Simulation summary

trigonal Co$_8$O$_9$ [P$\bar{3}$1m]; r²SCAN+U; energy of formation: -1.15 eV/atom
cubic NaBaNbTcO$_6$ [F$\bar{4}$3m]; r²SCAN; magnetisation: 0.00 T
ThOCl [R-3m]; r²SCAN+rVV10; energy of formation: -3.18 eV/atom
hexagonal YAuTl [P$\bar{6}$2m]; r²SCAN; theoretical band gap: 0.00 eV
tetragonal CrVO$_5$ [P4/n], bands: r2scan; constrained RPA (on r²SCAN's bands without spin); repulsion U in the frontier d bands by constrained RPA: 2.4 eV; ratio U/W of the frontier d bands by constrained RPA: 2.29; ratio of the cost of moving an electron between two ions to its orbitals' spread by hopping: 2.49
SrAgSF [P4/nmm]; HSE06; theoretical band gap: 2.32 eV
tetragonal BeCo$_2$OF$_4$ [I4$_1$/amd]; r²SCAN+U; energy of formation: -2.44 eV/atom
SrLaNi4P4 [P4/mmm], no spin; r²SCAN; shear modulus: 46 GPa; Young's modulus: 118 GPa
cubic ScAgSn [F$\bar{4}$3m]; HSE06; theoretical band gap: 0.00 eV
hexagonal KHgSb [P6$_3$/mmc]; HSEsol; volume: 33.9 Å³/atom
ZnSc2S4 [Fd-3m]; B3LYP; energy of formation: -1.89 eV/atom
cubic Co$_4$OCl$_6$ [F$\bar{4}$3m]; r²SCAN+U; volume: 23.3 Å³/atom
tetragonal LiMgNi$_2$H$_6$ [P4/mmm]; r²SCAN; volume: 7.0 Å³/atom
Cs3NaPb8O18 [C2/m]; r²SCAN+rVV10; energy of formation: -1.22 eV/atom
monoclinic KCu$_3$Se$_2$ [C2/m]; DD-r²SCANH with spin-orbit coupling; theoretical band gap: 1.10 eV
tetragonal Mg$_5$RhPt$_4$ [P4/mmm], spin polarization neglected; r²SCAN; volume: 15.3 Å³/atom